Simulation summary

At the DFT-PBEsol level, Au substituting for Ir in Nb6IrNi (Pm-3) (1 in 4) shows a ΔE_sub of 1.34 eV.

At the DFT (LDA) level, a neutral vacancy on the antimony sublattice (site 1 of 2) in Ga4AsSb3 (P-4m2) (32-atom cell, chemical potentials of the pure elements) shows a defect formation energy of 2.92 eV.

At the MACE-MPA-0 (machine-learned potential) level, Ta5Cr (C2/m) shows a shear modulus (VRH average) of 59.09 GPa, a VRH Young's modulus of 162.8 GPa, a ν (Hill average) of 0.377, a longitudinal sound velocity vl (polycrystalline) of 4.395 km/s, a transverse elastic wave velocity in the polycrystal of 1.951 km/s and a Debye temperature from elastic wave velocities of 254.6 K.

According to GAM, Sc2S3 (100) (Fddd) (3.7 Å thick) has an ionisation energy of 6.07 eV.

At the PBEsol+DMFT level, RhPtNiGa (F-43m) shows a largest local d moment surviving at long times in the paramagnet of 0.662 μB and a max. instantaneous d moment of 1.179 μB.

According to DFT-PBEsol, MgZnAl4O8 (Amm2) has a hole conductivity effective mass (directional harmonic mean) of 1.959 m₀, a shear modulus (VRH average) of 98.86 GPa, a VRH Young's modulus of 256.8 GPa, a maximum zone-centre phonon frequency ω_max of the modelled cell of 768.2 cm^-1, a ΔE_mix vs. Cmcm MgAl2O4 and Cmcm ZnAl2O4 of -0.109 meV per atom and a ν (Hill average) of 0.299.

At the r2SCAN+rVV10 level, a tin substitutional on cobalt in FeCo2Ga (Fm-3m) (1 out of 16) shows an electronic DOS in a window of about ±0.4 eV centered on the Fermi energy of 0.336 states/eV per atom, a spin polarisation of the electronic states near the Fermi level of -4.86 %, a net spin magnetization integrated over the cell of 43.39 μB and a maximum atom-resolved spin moment of 3.055 μB.

According to HISS+SOC, the (11-20) surface of SrMgPdAg (R3m) (9.2 Å film) has a calculated Eg of 0.00 eV.

According to DFT-PBEsol, a neutral vacancy on the zirconium sublattice (15-fold site) in MgZr3N (Cmcm) (30-atom supercell) has an electronic DOS in a window of about ±0.4 eV centered on the Fermi energy of 0.720 states/eV per atom.

According to DFT-r2SCAN, La3RuTe (010) (C2/m) (4.3 Å thick) has an E_surf of 0.69 J/m2.

At the DFT-r2SCAN level, a neutral vacancy on the ruthenium sublattice in RuCu2Al3 (P4/mmm) (24-atom cell, chemical potentials of the pure elements) shows a defect formation energy of 2.27 eV.

According to DFT-HSE06, Hf3TiPd2 (110) (P4mm) (6.8 Å thick) has a work function φ of 3.86 eV.

According to r2SCAN+D3(BJ), a sodium substitutional on potassium in RbKHgTe (F-43m) (1 out of 8) has a calculated max. energy gap near EF of 2.091 eV and a calculated electronic gap between occupied and empty levels of 2.091 eV.

At the DFT-r2SCAN level, Ni4InSn6 (100) (I-42m) (10.1 Å thick) shows a work function φ of 4.47 eV.

At the DFT-r2SCAN level, a zirconium substitutional on niobium in Sc2NbSi2 (P4/mbm) (1 out of 6) shows a ΔE_sub of -0.18 eV.

According to TASK, a 2D slab of HfZrSnS6 (R3) (thickness of 2 layers) has an electron affinity (EA) of 5.55 eV.

When TiH2 (Fm-3m) is measured, a = 4.447 Å (fcc, made under electron beam, 0.4 Mrad/s, X-ray diffraction) and the density is 3.75 g/cm³ (fcc). According to DFT-PBEsol, delta-TiH2 (Fm-3m) has an a-axis length of 4.376 Å, a mass per unit volume of 3.954 g/cm^3, a mean nearest-neighbour (NN) spacing of 1.895 Å and a mean interatomic distance between hydrogen and its 4 nearest neighbouring atoms of 1.895 Å.

According to DFT-HSE06, Ru2IrNiAl4 (Pmm2) has an electronic DOS in a window of about ±0.4 eV centered on the Fermi energy of 0.158 states/eV per atom.

At the DFT-HSE06 level, MgZr3Ir2NiGa2 (Amm2) shows a calculated Eg of 0.00 eV.

According to PET-OMat-S (machine-learned potential), Sr3CaIr2Au2In8 (Cm) has a formation energy of -0.49 eV/atom.

At the r2SCAN+D3(BJ) level, a neutral vacancy on the tellurium sublattice (site 1 of 2) in Sb3Te2S (P-3m1) (48-atom supercell) shows a mean outward relaxation of the nearest neighbours around the defect of -0.345 Å and a maximum host-atom displacement Δr_max of 0.918 Å.

At the DFT-PBEsol level, Ag2Au2Sn (Cm) shows a mean atomic volume of 17.9 Å³/atom.

According to DFT-HSE06, L21 TaCo2Ga has a magnetic moment of 0.50 Bohr magnetons per atom.

According to DFT-r2SCAN, PbSiO3 (Pm-3m) has a longitudinal sound velocity vl (polycrystalline) of 6.635 km/s, a transverse elastic wave velocity in the polycrystal of 3.797 km/s and a Debye temperature from elastic wave velocities of 578.6 K.